Relaxed structures from a DFT study of Si on Ga's site at the As core of the Lomer edge dislocation in GaAs (F-43m)

They can include metastable forms and reference structures, such as a clean host or a free molecule. Learned potentials proposed many of the starting structures, and made any amorphous part.

The defect in the dipole's cell (As280Ga279Si, net moment 1 μB), relaxed in r2SCAN:
560
Lattice="19.9079 -20.1493 -2.0116 19.9108 20.1493 1.9971 0 0 16.0337" pbc="T T T"
Ga 19.952 -18.004 -0.008
As 22.043 -16.565 -0.009
As 18.08 -16.503 -0.008
Ga 24.431 -12.287 -0.01
Ga 20.444 -12.246 -0.007
Ga 16.546 -12.144 -0.009
Ga 12.609 -11.98 -0.023
As 26.509 -10.89 -0.011
As 18.529 -10.755 -0.006
As 22.455 -10.81 -0.008
As 10.615 -10.657 -0.006
As 14.627 -10.695 0.007
Ga 8.632 -6.668 -0.005
Ga 12.598 -6.667 -0.007
Ga 16.497 -6.564 -0.006
Ga 20.371 -6.474 -0.008
Ga 24.385 -6.467 -0.01
Ga 28.477 -6.388 -0.011
Ga 32.574 -6.388 -0.012
As 10.615 -5.358 -0.004
As 6.726 -5.221 -0.003
As 14.505 -5.222 -0.005
As 18.355 -5.039 -0.007
As 22.321 -5.027 -0.009
As 26.363 -4.977 -0.01
As 34.687 -4.977 -0.015
As 30.525 -4.867 -0.013
Ga 9.399 -1.236 -0.004
Ga 11.833 -1.236 -0.005
Ga 5.553 -0.821 -0.002
Ga 15.678 -0.82 -0.006
Ga 1.542 -0.742 0
Ga 19.691 -0.742 -0.007
Ga 23.727 -0.7 -0.007
Ga 37.324 -0.698 -0.014
Ga 27.802 -0.617 -0.003
Ga 33.249 -0.616 -0.005
As 19.555 -19.404 1.996
Ga 18.284 -15.092 1.997
Ga 22.25 -15.142 1.995
As 20.32 -13.668 1.997
As 24.34 -13.74 1.994
As 16.453 -13.517 1.998
Ga 18.532 -9.359 1.997
Ga 22.459 -9.364 1.996
Ga 26.502 -9.401 1.993
Ga 10.615 -9.315 2.001
Ga 14.623 -9.33 1.999
As 8.605 -8.01 2.001
As 12.625 -8.009 1.999
As 16.577 -7.935 1.998
As 20.472 -7.9 1.996
As 24.468 -7.929 1.994
As 28.509 -7.885 1.993
Ga 10.616 -4.026 2
Ga 6.845 -3.86 2.001
Ga 14.388 -3.86 2
Ga 18.161 -3.625 1.997
Ga 22.131 -3.596 1.995
Ga 26.224 -3.522 1.994
Ga 34.827 -3.521 1.99
Ga 30.526 -3.373 1.993
As 8.792 -2.51 2.001
As 12.44 -2.511 2
As 5.12 -2.213 2.003
As 16.112 -2.212 1.998
As 20.048 -2.148 1.997
As 24.059 -2.119 1.996
As 36.991 -2.118 1.989
As 28.221 -2.021 1.991
As 32.829 -2.021 1.99
Ga 8.183 1.91 2.002
Ga 13.05 1.91 1.999
Ga 4.055 2.099 2.004
Ga 17.178 2.099 1.997
Ga 21.189 2.145 1.998
Ga 25.107 2.202 1.994
Ga 35.945 2.203 1.99
Ga 28.777 2.668 2.02
Ga 32.275 2.667 2.016
As 10.617 3.106 2
As 6.24 3.467 2.002
As 14.993 3.467 1.999
As 19.098 3.583 1.998
As 23.061 3.645 1.995
As 26.762 3.927 1.989
As 34.289 3.927 1.986
As 30.526 4.291 2.036
Ga 8.601 7.715 2.001
Ga 12.634 7.715 2
Ga 16.711 7.862 1.999
Ga 20.699 7.903 1.997
Ga 24.595 8.004 1.993
Ga 28.532 8.17 1.975
As 10.617 9.239 2
As 14.633 9.259 2
As 18.687 9.339 1.998
As 22.612 9.395 1.997
As 26.514 9.454 2.008
Ga 24.645 13.586 1.995
Ga 16.758 13.682 1.998
Ga 20.771 13.675 1.997
As 18.821 15.123 1.998
As 22.786 15.11 1.996
Ga 19.953 -18.004 4
As 22.043 -16.565 4
As 18.081 -16.503 4.003
Ga 24.431 -12.287 3.998
Ga 20.444 -12.246 4.001
Ga 16.546 -12.144 4.004
Ga 12.61 -11.98 4.02
As 26.509 -10.89 3.997
As 18.53 -10.755 4.001
As 22.455 -10.81 3.999
As 10.615 -10.658 4.007
As 14.627 -10.694 3.991
Ga 8.632 -6.668 4.007
Ga 12.599 -6.667 4.005
Ga 16.497 -6.564 4.003
Ga 20.371 -6.475 4
Ga 24.385 -6.468 3.999
Ga 28.476 -6.389 3.998
Ga 32.575 -6.39 3.997
As 10.615 -5.359 4.005
As 6.726 -5.221 4.005
As 14.505 -5.222 4.004
As 18.355 -5.039 4.001
As 22.321 -5.028 4
As 26.363 -4.977 3.999
As 34.687 -4.977 3.995
As 30.525 -4.87 3.997
Ga 9.399 -1.236 4.005
Ga 11.833 -1.236 4.005
Ga 5.553 -0.821 4.007
Ga 15.678 -0.821 4.003
Ga 1.542 -0.743 4.008
Ga 19.69 -0.743 4.001
Ga 23.726 -0.702 4.001
Ga 37.326 -0.701 3.994
Ga 27.787 -0.646 3.998
Ga 33.264 -0.645 3.997
As 7.749 0.529 4.006
As 13.482 0.53 4.003
As 3.677 0.696 4.008
As 17.555 0.696 4.001
As 21.586 0.744 4.002
As 25.613 0.826 4
As 35.439 0.828 3.995
As 29.282 1.313 3.999
As 31.769 1.313 3.995
Ga 10.617 4.632 4.005
Ga 6.4 4.909 4.006
Ga 14.834 4.909 4.003
Ga 18.892 5.007 4.003
Ga 22.858 5.057 4.001
Ga 26.684 5.276 4
Ga 34.367 5.276 3.996
Si 30.526 5.55 3.997
As 8.581 6.21 4.005
As 12.653 6.21 4.004
As 16.802 6.408 4.003
As 20.822 6.481 4.001
As 24.688 6.632 4
As 28.568 6.803 3.996
As 32.483 6.804 3.996
Ga 10.617 10.743 4.004
Ga 14.641 10.748 4.004
Ga 18.683 10.785 4.002
Ga 22.61 10.79 4
Ga 26.518 10.819 3.999
As 16.674 12.221 4.002
As 20.67 12.249 4.001
As 24.565 12.215 3.999
As 12.634 12.264 4.004
Ga 22.982 16.524 4.001
Ga 19.011 16.554 4.002
As 21.094 18.002 4.001
As 19.555 -19.403 6.005
Ga 18.305 -15.091 6.008
Ga 22.261 -15.142 6.004
As 20.336 -13.666 6.006
As 24.347 -13.739 6.003
As 16.482 -13.519 6.008
Ga 18.531 -9.36 6.005
Ga 22.459 -9.364 6.004
Ga 26.502 -9.401 6.002
Ga 10.615 -9.32 6.019
Ga 14.619 -9.342 6.002
As 8.604 -8.014 6.009
As 12.626 -8.014 6.007
As 16.572 -7.942 6.002
As 20.471 -7.9 6.004
As 24.468 -7.929 6.003
As 28.509 -7.885 6.002
Ga 10.616 -4.027 6.01
Ga 6.845 -3.86 6.01
Ga 14.388 -3.86 6.008
Ga 18.161 -3.625 6.006
Ga 22.131 -3.596 6.004
Ga 26.224 -3.522 6.005
Ga 34.827 -3.521 6.001
Ga 30.526 -3.373 6.001
As 8.792 -2.511 6.009
As 12.44 -2.512 6.009
As 5.12 -2.213 6.011
As 16.112 -2.213 6.007
As 20.049 -2.148 6.005
As 24.059 -2.119 6.006
As 36.991 -2.118 5.999
As 28.22 -2.021 6.005
As 32.829 -2.021 6.003
Ga 8.183 1.91 6.01
Ga 13.05 1.91 6.008
Ga 4.055 2.099 6.012
Ga 17.178 2.099 6.005
Ga 21.189 2.144 6.005
Ga 25.107 2.203 6.004
Ga 35.946 2.203 6
Ga 28.777 2.667 5.978
Ga 32.276 2.667 5.973
As 10.616 3.106 6.009
As 6.24 3.467 6.01
As 14.993 3.467 6.007
As 19.098 3.584 6.007
As 23.061 3.645 6.006
As 26.763 3.927 6.01
As 34.289 3.927 6.006
As 30.526 4.29 5.96
Ga 8.601 7.715 6.009
Ga 12.634 7.715 6.008
Ga 16.711 7.862 6.007
Ga 20.699 7.903 6.005
Ga 24.596 8.005 6.007
Ga 28.532 8.169 6.018
As 10.617 9.238 6.008
As 14.633 9.259 6.008
As 18.687 9.338 6.006
As 22.612 9.395 6.004
As 26.515 9.454 5.991
Ga 24.645 13.586 6.004
Ga 16.758 13.681 6.007
Ga 20.771 13.674 6.006
As 18.821 15.122 6.006
As 22.786 15.11 6.005
Ga 19.955 -18.003 8.009
As 22.046 -16.565 8.008
As 18.085 -16.502 8.011
Ga 24.434 -12.286 8.007
Ga 20.448 -12.244 8.01
Ga 16.55 -12.14 8.012
Ga 12.631 -11.975 8.02
As 26.511 -10.89 8.006
As 18.535 -10.753 8.01
As 22.459 -10.808 8.009
As 10.615 -10.673 8.015
As 14.639 -10.68 8.011
Ga 8.631 -6.672 8.015
Ga 12.6 -6.671 8.013
Ga 16.496 -6.568 8.008
Ga 20.371 -6.475 8.009
Ga 24.385 -6.468 8.008
Ga 28.477 -6.388 8.007
Ga 32.574 -6.388 8.005
As 10.615 -5.363 8.012
As 6.726 -5.223 8.014
As 14.505 -5.223 8.012
As 18.354 -5.042 8.008
As 22.321 -5.028 8.008
As 26.363 -4.977 8.009
As 34.687 -4.977 8.005
As 30.525 -4.868 8.007
Ga 9.399 -1.237 8.014
Ga 11.833 -1.237 8.013
Ga 5.553 -0.821 8.015
Ga 15.678 -0.821 8.011
Ga 1.542 -0.743 8.017
Ga 19.69 -0.743 8.01
Ga 23.727 -0.7 8.009
Ga 37.325 -0.699 8.002
Ga 27.801 -0.616 7.999
Ga 33.249 -0.616 7.997
As 7.749 0.529 8.015
As 13.482 0.529 8.012
As 3.677 0.696 8.016
As 17.554 0.696 8.01
As 21.585 0.745 8.01
As 25.612 0.829 8.009
As 35.44 0.831 8.005
As 29.284 1.356 7.995
As 31.769 1.359 7.991
Ga 10.617 4.632 8.013
Ga 6.404 4.909 8.015
Ga 14.83 4.909 8.011
Ga 18.882 5.007 8.011
Ga 22.837 5.058 8.011
Ga 26.669 5.3 8.016
Ga 34.384 5.301 8.011
Ga 30.526 5.601 8.005
As 8.582 6.211 8.014
As 12.651 6.211 8.012
As 16.795 6.409 8.012
As 20.806 6.483 8.01
As 24.66 6.629 8.01
As 28.507 6.833 8.013
As 32.545 6.834 8.011
Ga 10.617 10.743 8.013
Ga 14.641 10.748 8.012
Ga 18.683 10.785 8.01
Ga 22.611 10.79 8.008
Ga 26.523 10.806 8.002
As 16.674 12.22 8.011
As 20.67 12.249 8.009
As 24.57 12.208 8.003
As 12.634 12.264 8.013
Ga 22.982 16.524 8.009
Ga 19.011 16.554 8.011
As 21.094 18.002 8.009
As 19.556 -19.404 10.013
Ga 18.305 -15.089 10.014
Ga 22.262 -15.142 10.012
As 20.337 -13.666 10.014
As 24.348 -13.739 10.011
As 16.482 -13.518 10.015
Ga 18.534 -9.359 10.014
Ga 22.461 -9.363 10.013
Ga 26.503 -9.4 10.011
Ga 10.616 -9.326 10.017
Ga 14.628 -9.331 10.016
As 8.605 -8.016 10.018
As 12.625 -8.016 10.016
As 16.579 -7.934 10.015
As 20.474 -7.899 10.014
As 24.47 -7.927 10.013
As 28.509 -7.883 10.011
Ga 10.616 -4.029 10.017
Ga 6.843 -3.861 10.018
Ga 14.389 -3.861 10.016
Ga 18.159 -3.628 10.014
Ga 22.132 -3.595 10.012
Ga 26.229 -3.513 10.01
Ga 34.821 -3.513 10.006
Ga 30.526 -3.364 10.008
As 8.792 -2.513 10.017
As 12.44 -2.514 10.017
As 5.119 -2.214 10.019
As 16.112 -2.213 10.015
As 20.047 -2.15 10.014
As 24.059 -2.117 10.014
As 36.991 -2.116 10.006
As 28.224 -2.007 10.006
As 32.825 -2.006 10.004
Ga 8.184 1.91 10.018
Ga 13.049 1.91 10.016
Ga 4.057 2.099 10.021
Ga 17.177 2.099 10.014
Ga 21.187 2.145 10.014
Ga 25.109 2.208 10.014
Ga 35.943 2.21 10.009
Ga 28.789 2.679 10.012
Ga 32.265 2.682 10.007
As 10.616 3.105 10.017
As 6.241 3.467 10.019
As 14.991 3.467 10.016
As 19.095 3.584 10.015
As 23.057 3.646 10.014
As 26.764 3.928 10.015
As 34.289 3.93 10.011
As 30.526 4.275 9.998
Ga 8.602 7.716 10.018
Ga 12.633 7.716 10.017
Ga 16.708 7.862 10.016
Ga 20.694 7.905 10.014
Ga 24.591 8.008 10.014
Ga 28.51 8.175 10.019
As 10.617 9.239 10.018
As 14.631 9.26 10.017
As 18.683 9.34 10.015
As 22.607 9.397 10.013
As 26.502 9.468 10.012
Ga 24.646 13.581 10.008
Ga 16.758 13.682 10.016
Ga 20.771 13.674 10.014
As 18.821 15.122 10.015
As 22.788 15.107 10.011
Ga 19.955 -18.004 12.016
As 22.046 -16.565 12.016
As 18.085 -16.502 12.017
Ga 24.434 -12.286 12.015
Ga 20.448 -12.244 12.018
Ga 16.55 -12.14 12.017
Ga 12.631 -11.975 12.011
As 26.511 -10.89 12.015
As 18.535 -10.753 12.019
As 22.459 -10.809 12.017
As 10.615 -10.674 12.02
As 14.639 -10.68 12.02
Ga 8.631 -6.671 12.021
Ga 12.6 -6.67 12.019
Ga 16.496 -6.568 12.023
Ga 20.371 -6.475 12.018
Ga 24.387 -6.464 12.016
Ga 28.477 -6.384 12.015
Ga 32.573 -6.384 12.014
As 10.615 -5.362 12.022
As 6.726 -5.223 12.022
As 14.505 -5.223 12.021
As 18.354 -5.041 12.02
As 22.322 -5.026 12.017
As 26.366 -4.97 12.016
As 34.684 -4.97 12.012
As 30.525 -4.862 12.014
Ga 9.399 -1.237 12.021
Ga 11.833 -1.237 12.02
Ga 5.553 -0.821 12.023
Ga 15.678 -0.821 12.019
Ga 1.542 -0.743 12.024
Ga 19.689 -0.743 12.017
Ga 23.727 -0.698 12.018
Ga 37.324 -0.697 12.011
Ga 27.802 -0.622 12.015
Ga 33.247 -0.622 12.013
As 7.749 0.529 12.022
As 13.482 0.529 12.02
As 3.678 0.696 12.025
As 17.554 0.696 12.018
As 21.584 0.745 12.018
As 25.613 0.828 12.016
As 35.438 0.83 12.012
As 29.284 1.341 12.016
As 31.771 1.345 12.012
Ga 10.617 4.632 12.021
Ga 6.405 4.909 12.023
Ga 14.829 4.909 12.02
Ga 18.88 5.007 12.019
Ga 22.837 5.059 12.017
Ga 26.671 5.304 12.016
Ga 34.381 5.306 12.013
Ga 30.526 5.575 12.014
As 8.583 6.211 12.022
As 12.651 6.211 12.021
As 16.794 6.409 12.02
As 20.805 6.483 12.018
As 24.659 6.63 12.017
As 28.515 6.83 12.014
As 32.537 6.83 12.013
Ga 10.617 10.744 12.022
Ga 14.64 10.749 12.021
Ga 18.681 10.786 12.019
Ga 22.608 10.791 12.017
Ga 26.513 10.818 12.016
As 16.672 12.222 12.021
As 24.562 12.216 12.016
As 12.633 12.266 12.022
As 20.668 12.25 12.018
Ga 22.983 16.521 12.017
Ga 19.01 16.555 12.019
As 21.095 18 12.018
As 19.555 -19.403 14.021
Ga 18.305 -15.091 14.02
Ga 22.261 -15.142 14.02
As 20.336 -13.666 14.022
As 24.346 -13.74 14.019
As 16.482 -13.519 14.021
Ga 18.531 -9.36 14.023
Ga 22.46 -9.363 14.021
Ga 26.502 -9.4 14.018
Ga 10.615 -9.319 14.015
Ga 14.618 -9.342 14.03
As 8.604 -8.014 14.027
As 12.626 -8.013 14.025
As 16.571 -7.942 14.029
As 20.471 -7.9 14.022
As 24.469 -7.928 14.019
As 28.509 -7.883 14.018
Ga 10.616 -4.026 14.024
Ga 6.844 -3.86 14.026
Ga 14.388 -3.86 14.024
Ga 18.161 -3.624 14.023
Ga 22.132 -3.595 14.021
Ga 26.229 -3.513 14.023
Ga 34.821 -3.513 14.018
Ga 30.526 -3.365 14.02
As 8.791 -2.51 14.025
As 12.44 -2.512 14.025
As 5.119 -2.213 14.028
As 16.112 -2.212 14.024
As 20.049 -2.147 14.022
As 24.06 -2.117 14.022
As 36.99 -2.116 14.015
As 28.225 -2.007 14.023
As 32.825 -2.007 14.022
Ga 8.184 1.91 14.027
Ga 13.049 1.91 14.024
Ga 4.057 2.099 14.029
Ga 17.176 2.099 14.022
Ga 21.187 2.145 14.022
Ga 25.109 2.209 14.019
Ga 35.943 2.21 14.014
Ga 28.788 2.679 14.02
Ga 32.264 2.681 14.017
As 10.616 3.105 14.026
As 6.242 3.467 14.027
As 14.991 3.467 14.024
As 19.095 3.584 14.023
As 23.057 3.646 14.02
As 26.764 3.928 14.017
As 34.289 3.93 14.014
As 30.526 4.275 14.031
Ga 8.602 7.715 14.026
Ga 12.633 7.715 14.025
Ga 16.708 7.862 14.024
Ga 20.694 7.905 14.022
Ga 24.591 8.008 14.019
Ga 28.51 8.174 14.01
As 10.617 9.239 14.026
As 14.631 9.259 14.025
As 18.683 9.34 14.023
As 22.607 9.396 14.022
As 26.502 9.468 14.02
Ga 24.646 13.582 14.024
Ga 16.755 13.686 14.024
Ga 20.77 13.675 14.023
As 18.82 15.123 14.023
As 22.787 15.108 14.023
As 7.749 0.53 16.031
As 13.482 0.53 16.028
As 3.677 0.696 16.033
As 17.555 0.697 16.026
As 21.586 0.746 16.027
As 25.613 0.829 16.023
As 35.439 0.831 16.019
As 29.283 1.358 16.037
As 31.769 1.358 16.033
Ga 10.617 4.632 16.03
Ga 6.404 4.909 16.031
Ga 14.83 4.909 16.028
Ga 18.882 5.006 16.027
Ga 22.837 5.057 16.024
Ga 26.668 5.3 16.017
Ga 34.384 5.301 16.014
Ga 30.526 5.601 16.024
As 8.582 6.21 16.03
As 12.651 6.21 16.029
As 16.795 6.409 16.029
As 20.806 6.482 16.026
As 24.66 6.629 16.023
As 28.507 6.833 16.015
As 32.545 6.833 16.014
Ga 10.617 10.744 16.03
Ga 14.64 10.749 16.029
Ga 18.683 10.785 16.027
Ga 22.611 10.79 16.026
Ga 26.523 10.806 16.03
As 16.674 12.222 16.027
As 20.67 12.249 16.027
As 24.57 12.208 16.029
As 12.633 12.266 16.029
Ga 22.981 16.525 16.026
Ga 19.01 16.555 16.028
As 21.093 18.002 16.026
